Crystal, System, Functional, Remark, Result
short-circuited metal-ferroelectric-metal capacitor of P4mm BaTiO3(001) with SrO-terminated SrRuO3(001) as the metal, "17 cation planes thick, ending in TiO2, cubic perovskite SrRuO3 strained to fit the film, abrupt single-domain model, with Hf in place of all the outermost cations at its top interface, polarized toward the top interface, at the interface that the polarization points toward", r2SCAN+rVV10, not checked against measurements, area-normalised count of contacts from film hafnium to electrode strontium 25.4 per nm²; minimum distance between Hf in the film and Sr in the electrode 3.54 Å; mean interfacial bond length between film Hf and electrode Sr 3.54 Å; area-normalised count of contacts from film barium to electrode strontium 6.4 per nm²; minimum distance between Ba in the film and Sr in the electrode 4.35 Å; mean interfacial bond length between film Ba and electrode Sr 4.35 Å
shorted MFM capacitor with a Pca21 Hf0.5Zr0.5O2(001) ferroelectric layer and SrVO3(001) electrodes (SrO termination), "8 cation planes thick, ordered alloy, cubic perovskite SrVO3 strained to fit the film, abrupt single-domain model, polarization counted from cubic fluorite, at the interface that the polarization points toward", r2SCAN+rVV10, not checked against measurements; the electrode is strained by up to 6.8%, area-normalised count of contacts from film hafnium to electrode strontium 15.1 per nm²; minimum distance between Hf in the film and Sr in the electrode 3.55 Å; mean interfacial bond length between film Hf and electrode Sr 3.67 Å
short-circuited metal-ferroelectric-metal capacitor of P4mm PbTiO3(001) with SrO-terminated SrRuO3(001) as the metal, "17 cation planes thick, ending in TiO2, cubic perovskite SrRuO3 strained to fit the film, abrupt single-domain model, with Hf in place of all the outermost cations at its top interface, polarized away from the top interface, at the interface that the polarization points away from", r2SCAN+rVV10, not checked against measurements, area-normalised count of contacts from film hafnium to electrode strontium 26.6 per nm²; minimum distance between Hf in the film and Sr in the electrode 3.50 Å; mean interfacial bond length between film Hf and electrode Sr 3.50 Å